Q: What does HSE06-D3(BJ)//r2SCAN+rVV10 give for the reaction CH4(g) + H* → CH3* + H2(g) (exchange with a surface group; the two bonds swap partners) at a surface C atom on (000-1)-oriented 4H-SiC with its surface capped by H atoms (slab area 0.98 nm² per cell) (remark: its k-points omit Γ, so the gap may be too wide)?
A: The calculated gap of the thin slab with its surface states (before the step) is 3.81 eV, the highest occupied level of the slab (before the step, relative to vacuum) is -4.56 eV and the lowest unoccupied level of the slab (before the step, relative to vacuum) is -0.75 eV.

Task: estimate the rev-vdW-DF2 result for SiCl3CH2CHCH2 on a NiSi(010) surface terminated by both Ni and Si atoms (indexed with b < a < c) (remark: this method missed its lab check on binding energies).
Answer: harmonic free energy of adsorption at 10 Pa (200 °C) -0.56 eV, harmonic free energy of adsorption at 10 Pa (300 °C) -0.25 eV and harmonic free energy of adsorption at 10 Pa (400 °C) 0.06 eV

Task: estimate the RPBE on rescaled rev-vdW-DF2 geometries result for outward diffusion of O at the Si/Ti-terminated C54-TiSi2(131) surface (axes a < b < c, the most weakly bound atom of an adsorbed layer of 9.5 O atoms/nm² (7 per cell), with the others left on the surface, from its most stable site up to 2.15 Å deep to that on the surface) (remark: not checked against measurements).
Answer: overall barrier (without zero-point energy) 0.68 eV

Task: estimate the RPBE on r2SCAN+rVV10 geometries result for a short-circuited TiN(111)/Hf0.5Zr0.5O2(001)/TiN(111) capacitor with a polar Pca2_1 film and Ti-terminated electrodes (8-cation-plane film, ordered alloy, TiN (rock salt) strained in-plane to the film, abrupt interfaces, single domain, P referenced to cubic fluorite, Nb replacing the metal in the electrode's interfacial plane at the top interface, P pointing away from the top interface) (remark: not checked against measurements; the film became distorted at an interface; the reference film became distorted at an interface).
Answer: shift of the top interface's electron barrier from the unmodified interface's 0.06 eV

Q: What does r²SCAN give for interstitial H (charge +1) in amorphous In-Ga-Zn oxide (In:Ga:Zn = 1:1:2) (remark: not checked against measurements; a learned potential made the glass; without the cell's charged background, about 0.2 eV higher per unit of positive charge; with the core hole its sign may differ; some sites include a lasting rearrangement of the glass)?
A: The initial-state O 1s binding-energy shift (averaged over the O other than a hydroxyl's within 4 Å of the defect, relative to the same atoms without it, mean over 34 sites) is 0.11 eV, the initial-state O 1s binding-energy shift (averaged over the O other than a hydroxyl's within 4 Å of the defect, relative to the same atoms without it, lowest of 34 sites) is -0.09 eV and the initial-state O 1s binding-energy shift (averaged over the O other than a hydroxyl's within 4 Å of the defect, relative to the same atoms without it, highest of 34 sites) is 0.26 eV.

Task: estimate the BEEF-vdW on rev-vdW-DF2 geometries result for an ordered monolayer of the thiol C12H23F3S (R-SH → RS* + ½ H2, R = 12,12,12-trifluorododecyl) on unfunctionalized NiAl(110) (remark: not checked against measurements; a small difference, which magnifies errors).
Answer: reaction energy per added molecule (on going from 2.89 to 3.46 per nm², negative if favourable) -2.4 eV and reaction energy per added molecule (on going from 3.46 to 4.33 per nm², negative if favourable) -1.2 eV

Task: estimate the HSE result for a defect pair of a Ca-on-Al substitution and a H interstitial defect in w-AlN (charge +1, spin 1/2, about C1 symmetry, nucleus: Al with 4 N at 1.85 to 1.91 Å, 1.91 Å from the atom with the most spin).
Answer: quadrupole coupling eQVzz/h of ²⁷Al 6.48 MHz, field-gradient asymmetry η 0.72, net spin on the atom (in its Voronoi cell) -0.004 electrons, net s spin on the atom (in its PAW sphere) -0.003 electrons, net p spin on the atom (in its PAW sphere) -0.006 electrons and net d spin on the atom (in its PAW sphere) 0.003 electrons

Q: What does HSE give for interstitial Pt in alpha-Al2O3 (R-3c) (in the lowest form on its migration path) (remark: depends on the cell's size; a rival form or path lies close; not checked against measurements)?
A: The relaxation volume (charge 0) is 24.7 Å³.

Task: estimate the HISS result for a Co-on-Ga substitution in monoclinic Ga2O3 (on Ga bonded to 6 O at 2.00 Å on average, magnetization 2 μB per cell at charge 0 and 3 μB per cell at charge -1, not the lowest-energy form at charge 0) (remark: a lower electronic state was found; such values missed their lab check).
Answer: relaxation energy (charge 0, from the geometry of charge -1) 1.30 eV, Huang Rhys factor (charge 0, from the geometry of charge -1) 24, effective phonon energy (charge 0, along the 0/-1 configuration coordinate) 50 meV, relaxation energy (charge -1, from the geometry of charge 0) 1.39 eV, Huang Rhys factor (charge -1, from the geometry of charge 0) 28 and effective phonon energy (charge -1, along the 0/-1 configuration coordinate) 45 meV

Task: estimate the PBEsol + Boltzmann transport with a constant mean free path result for Sn5Li2 (P4/mbm) (geometry optimized at the r²SCAN level) (remark: the same calculation in r2SCAN missed its lab check; a component's sign depends on the scattering that is assumed).
Answer: ordinary weak-field Hall coefficient at 295 K (negative if electron-like) (field along a) 0.035 ×10⁻¹⁰ m³/C, ordinary weak-field Hall coefficient at 295 K (negative if electron-like) (field along c) 0.479 ×10⁻¹⁰ m³/C and ordinary weak-field Hall coefficient at 295 K (negative if electron-like) (averaged over directions) 0.183 ×10⁻¹⁰ m³/C

Task: estimate the GGA-PBEsol result for tetragonal (P42/nmc) HfO2 with Ho on 18.8% of the cation sites and compensating vacancies on 4.69% of the O sites (stress-free, one quasi-random Hf26Ho6O61 cell) (remark: the same calculation in r2SCAN+rVV10 missed its lab check; the tetragonal cell is distorted, and is tetragonal only on average; linear only in small fields; nearer to cubic than to tetragonal).
Answer: mean static permittivity (at fixed strain) 31.2, lowest principal static permittivity (at fixed strain) 26.6, middle principal static permittivity (at fixed strain) 28.5 and highest principal static permittivity (at fixed strain) 38.4

Q: What does r2SCAN+rVV10//rev-vdW-DF2 give for the reaction N2H4* → 2 NH2* on Rh(211) precovered with 5.6 Cl per nm² (1.07 nm² cell) (remark: the same calculation in rev-vdW-DF2 missed its lab check on clean surfaces' barriers; any barrier to entering the layer is left out; the slab's lower magnetic state isn't used)?
A: The energy of the transition state relative to the gas-phase reactant is -1.12 eV.

Task: estimate the HSE result for O_i near the SiO2/Si0.75Ge0.25(001) interface, Si0.75Ge0.25 coherently strained to Si (depth of 2.4 Å in amorphous SiO2 from interface 1, 2 Si neighbor(s) in charge state 0, 2 Si neighbor(s) in charge state -2) (remark: one site in one model; the defect moves or rebonds away from this site; its depth differs with its charge; this method missed its lab check; includes rebonding).
Answer: mass-weighted displacement ΔQ between the charge states (-1/-2) 6.7 amu^½ Å

Q: What does r²SCAN give for a defect pair of a B-on-Ga substitution and a Zn-on-Ga substitution in α-GaN (net charge -1 e)?
A: The Bader charge of N (one atom 1.0 Å from the defect's centre) is -1.76 e, the Bader charge of N (mean over 2 atoms 2.3 Å from the defect's centre) is -1.71 e, the Bader charge of N (mean over 2 atoms 2.6 Å from the defect's centre) is -1.61 e, the Bader charge of Ga (one atom 2.6 Å from the defect's centre) is 1.60 e, the Bader charge of Ga (mean over 3 atoms 2.7 Å from the defect's centre) is 1.60 e and the Bader charge of N (one atom 3.1 Å from the defect's centre) is -1.72 e.

Q: What does r2SCAN-D4/SMD//B3LYP-D4 give for the aqueous cleavage of the Sn-N bond of SnF3-NHSn(OH)3 (a cluster model of the oxidised surface of a nitride of Sn) by F⁻ (3 further explicit waters, etchant at 1 mol/L, a path on which the metal first binds the new group) (remark: this method missed its lab check; includes the metal's uptake of water; the metal may hold too few waters; forms with a further bridge, which can be much lower, were left out)?
A: The Gibbs energy of the reactant complex relative to the separated reactants (25 °C) is -182.6 kJ/mol, the Gibbs energy of the first transition state relative to the separated reactants (Sn-F forms, 25 °C) is -148.3 kJ/mol, the Gibbs energy of the intermediate relative to the separated reactants (with the bond whole and a new group other than water on the metal, 25 °C) is -225.9 kJ/mol, the Gibbs energy of the second transition state relative to the separated reactants (Sn-O forms and Sn-N breaks, 25 °C) is -114.5 kJ/mol and the Gibbs energy of the product complex relative to the separated reactants (25 °C) is -223.0 kJ/mol.

Task: estimate the PBEsol ΔSCF on r2SCAN+rVV10 geometries result for a C atom (in C4H12NSi; bonded to 3 H and Si) of reacted SiMe2(NMe2)2 (split into C4H12NSi (on Ta), C2H5N (on Ta) and H (on Ta)) on clean Ta(110) (0.81 nm⁻² coverage) (remark: not checked against measurements; other products may be lower).
Answer: core-level C 1s binding-energy shift (relative to C bonded to 3 H and Si in gaseous SiMe2(NMe2)2, after adding the adsorbate-free surface's work function) -0.54 eV